Computed values

* YCuAl5 (space group P4/mmm): mBEEF formation enthalpy -0.3 eV atom⁻¹
* ordered InTe0.25S0.75 (space group Pm): AM05 (remark: doubtful: it includes the strain energy of another functional's geometry) formation enthalpy -0.4 eV atom⁻¹
* Sn3STe2 (space group Cm): r²SCAN+rVV10 formation enthalpy -0.3 eV atom⁻¹
* ordered Mg0.5Cd0.5PbP2 (space group I-4): r2SCAN meta-GGA formation enthalpy -0.1 eV atom⁻¹
* KSnAs (space group R3m): rMS-RPBEl formation enthalpy -0.4 eV atom⁻¹
* CsNa2SbSe2S2 (space group Fmm2): DFT (PBEsol) formation enthalpy -0.8 eV atom⁻¹
* Mg4TaPN6 (space group Cm): DFT (PBEsol) formation enthalpy -1.0 eV atom⁻¹
* TaNi6Sn (space group P4/mmm): DFT (PBEsol) formation enthalpy -0.3 eV atom⁻¹
* MgZr2Al (space group P4/mmm): optPBE-vdW formation enthalpy -0.2 eV atom⁻¹
* Y2ZnPt3 (space group R-3m): r2SCAN meta-GGA formation enthalpy -1.1 eV atom⁻¹
* barium fluosilicate (space group Fm-3m): PET-MAD-S 1.6 (machine-learned potential) formation enthalpy -3.8 eV atom⁻¹; vs measured: BaSiF6 (R-3m): formation enthalpy -3.749 eV/atom (298 K)
* TiTaSi2 (space group Immm): rev-vdW-DF2 formation enthalpy -0.4 eV atom⁻¹
* NaFePb2O6 (space group R3): DFT (PBEsol) (remark: doubtful) formation enthalpy -1.2 eV atom⁻¹
* InAl4BSb6 (space group P3m1): DFT (PBEsol) formation enthalpy 0.1 eV atom⁻¹
* BaBe2Sb2 (space group I4/mmm): r2SCAN meta-GGA formation enthalpy -0.4 eV atom⁻¹
* CuScSe2 (space group P4/mmm): DFT (PBEsol) formation enthalpy -1.0 eV atom⁻¹